Simulation summary

[r²SCAN with HSE06 band edges] rhombohedral TiBaO3 (R3m), silver interstitial (remark: a lower state may be missing; such peaks were too low in GaN): peak photon energy emitted if hole capture by the +1 charge state is radiative = 0.90 eV
[r2SCAN] amorphous phase of In-Ga-Zn-O with 1:3:2 cation stoichiometry, Zn atom (bonded to 4 O; 2.59 Å from the defect) at interstitial H (charge -1; as H on metal; nearest metals Ga at 1.8 Å, In at 2.1 Å, Ga at 2.5 Å, Zn at 2.6 Å and Ga at 2.6 Å) (remark: not checked against measurements; a learned potential made the glass; usually not the lowest form at this charge; without the cell's charged background, about 0.2 eV higher per unit of positive charge; with the core hole its sign may differ): initial-state ΔBE(Zn 1s) vs. the Zn mean in the defect-free film = -0.50 eV, defect-induced initial-state shift in the Zn 1s binding energy of the same atom = -0.11 eV
[ωB97X-D3(BJ)] gaseous Pt(CO)2(PMe3), name: dicarbonyl(trimethylphosphine)platinum: Pt–C distance (center to ligand) = 1.921 angstrom, interatomic distance d(Pt-P) = 2.308 angstrom, C–Pt–C angle = 128 °, smallest carbon–platinum–phosphorus angle = 115 °, max. bond angle C-Pt-P = 117 °
[r²SCAN+rVV10] Hf2Si2O5N2 (amorphous), reaction Si-O + HCl → Si-Cl + H-O of one molecule with one Si-O bond, at one 1.6 Å bond picked for a low transition state and for a low product, with the attacked Si bonded to 3 O and 1 N, and the leaving O to 1 Si and 1 Hf at an angle of 137° to the bond, in the product (remark: a learned potential made the glass; other bonds change too; the attacked bond doesn't fully break): q_Bader(attacked Si) = 3.15 e, leaving O Bader charge = -1.42 e, AIM charge on the chlorine atom from the reactant molecule = -0.73 e, net Bader charge on the transferring H = 0.66 e
[r2SCAN] migration of the complex of substitutional Zn and a vacancy on Al sites along the Σ3 (111) symmetric tilt grain boundary about [1-10] in CsCl-structured IrAl (remark: not checked against measurements): migration barrier along [1-10] = 1.17 eV, migration barrier along [11-2] = 1.17 eV, lowest activation energy for migration along the boundary minus that in the bulk = -1.41 eV, migration barrier in the easiest direction minus the bulk's, plus the segregation energy = 0.65 eV
[HSE06 on r²SCAN geometries] amorphous indium gallium oxide with an atomic In:Ga ratio of 1:5, metal with a share of the trapped electrons at interstitial H (charge -1; with two electrons trapped on metals) (remark: such values missed their lab check; a learned potential made the glass; some sites may ionize in a larger cell; some sites aren't minima in HSE06; most sites include a lasting rearrangement of the glass; most sites are probably less stable than at charge +1): ⁷¹Ga QCC magnitude (C_Q), avg. of 35 sites where the metal is Ga = 24.9 MHz, ⁷¹Ga nuclear quadrupole coupling constant C_Q (smallest absolute value, 35 sites with Ga in that position) = 13.1 MHz, ⁷¹Ga QCC magnitude (C_Q), max. of 35 sites where the metal is Ga = 40.3 MHz, SD (1σ) of absolute ⁷¹Ga C_Q values (35 Ga sites) = 6.5 MHz, ⁷¹Ga mean absolute C_Q over 32 sites bonded to 3 O = 25.0 MHz, ⁷¹Ga mean absolute C_Q over 3 sites bonded to 4 O = 23.7 MHz
[PBEsol on r²SCAN geometries] initially bare monoclinic ZrO2(-111), then modified (O replaced by 2 Br: 6.8 per nm²), recoil ejection of ZrBr3 from the surface, kick along the outward normal to the group ZrBr3 as a whole, which has 3 Zr-Br bonds to the surface and whose Zr lies 2.12 Å below the highest atom, 1.33 nm² cell at 0 K (remark: not checked against measurements): neutral ZrBr3 removal energy at frozen geometry = 4.45 eV
[r²SCAN ΔSCF on r²SCAN+rVV10 geometries] bare Cu(111), C atom (in C4H12N2Ti; bonded to 3 H and N; C-N 1.44 Å; one of 3 alike) of the adsorbed product of the step Ti(NMe2)3* → Ti(NMe2)2* + NMe2* (earlier: Ti(NMe2)4 dissociates at its bond to NMe2), coverage 1.14 per nm² (remark: not checked against measurements; the product may have lower forms): core-level C 1s binding-energy shift (relative to C bonded to 3 H and N in gaseous Ti(NMe2)4, a mean over 8 such atoms, after adding the adsorbate-free surface's work function) = -0.20 eV, initial-state part of the C 1s shift (relative to C bonded to 3 H and N in gaseous Ti(NMe2)4, a mean over 8 such atoms, after adding the adsorbate-free surface's work function) = 1.72 eV, final-state (screening) part of the C 1s shift (relative to C bonded to 3 H and N in gaseous Ti(NMe2)4, a mean over 8 such atoms, after adding the adsorbate-free surface's work function) = -1.92 eV
[HSE06-D3(BJ)//r²SCAN+rVV10 with a CCSD(T) cluster correction] SiO2(0001) (α-quartz, 9.7 geminal SiOH/nm²), etch step (*O)SiCl3 + HCl(g) → *OH + SiCl4(g) (HCl breaking the last Si-O back bond; once the site has reacted with 1 HCl), 1.44 nm² surface cell (remark: not checked against measurements): adsorption energy ΔE_ads of the unreacted species (more negative = more strongly bound) = -0.34 eV, relative energy of the separated products (separated reactants = 0) = 0.16 eV, ΔE_rxn from isolated reactants to adsorbed products (before desorption) = -0.39 eV, E_des of the gaseous product = 0.55 eV
[RPBE on rescaled r²SCAN geometries] additional Cl atom in a-Ti42Si8N50, in one cell, at the highest saddle of the easiest endless path, with nearby atoms Ti 2.24, Ti 2.37, Si 2.44, Ti 2.47, N 2.57 Å away, without zero-point energy (remark: not checked against measurements; a most stable site has a host atom moved to another place, and a lower one may have been missed; for H in metallic glasses such barriers are mostly above the measured ones; a learned potential made the glass): diffusion activation energy ED = 3.65 eV
[r2SCAN] Ir self-diffusion along the coincidence interface of Ir(111) with Ta-terminated WC-type TaN(0001), matched at 16:13 surface cells, rotated by 13.9°, TaN strained by 2.7% and 2.7% (remark: this method missed its lab check; an idealized interface): sum of migration energy along [-101] and any defect formation energy = 3.00 eV, sum of migration energy along [1-21] and any defect formation energy = 3.00 eV, activation energy difference relative to bulk diffusion, along the easiest direction = -1.33 eV
[rev-vdW-DF2] reaction SiI2OC(CH3)(CHC(CH3)(O))* → SiIOC(CH3)(CHC(CH3)(O))* + I* on Ni/Si-terminated NiSi(010) (axes b < a < c) (remark: this method missed its lab check; the barrier may be too low, as DFT didn't follow the whole path): Ea from the adsorbed reactant = 0.21 eV
[HSE06] interstitial O near the interface of orthorhombic Hf0.5Zr0.5O2(100) on amorphous Al2O3, 2.4 Å into the amorphous Al2O3 from interface 1, bonded to 4 Al at charge 0, bonded to 3 Al at charge -2 (remark: one site in one model; not converged with the cell's size; this method missed its lab check): effective Hubbard correlation energy U of the defect at charge -1 = -0.62 eV
[r2SCAN] amorphous Ga2O3, O atom (bonded to 3 Ga; 3.56 Å from the defect) at interstitial H (charge +1; as a hydroxyl; nearest metals Ga at 2.3 Å, Ga at 2.6 Å, Ga at 2.7 Å, Ga at 2.7 Å and Ga at 2.9 Å) (remark: not checked against measurements; a learned potential made the glass; without the cell's charged background, about 0.2 eV higher per unit of positive charge; with the core hole its sign may differ): initial-state ΔBE(O 1s) vs. the O mean in the defect-free film = -0.06 eV, defect-induced initial-state shift in the O 1s binding energy of the same atom = 0.12 eV
[r²SCAN with HSE06 band edges] indium aluminum phosphide InAlP2 (P-4m2), substitutional manganese on the aluminum site (remark: not converged with the cell's size; less sure for a partly filled d or f shell; this method missed its lab check): transition level ε(+/0) measured from the VBM = 0.17 eV, transition level ε(+/0) measured down from the CBM = 2.10 eV
[r²SCAN+rVV10//rev-vdW-DF2] surface reaction MoO2Br_ads → MoO2_ads + Br_ads on tetragonal MoSi2(110) terminated by both Mo and Si atoms (remark: this method puts whole depositions too far uphill): reaction energy at infinite separation of the adsorbed species = 0.08 eV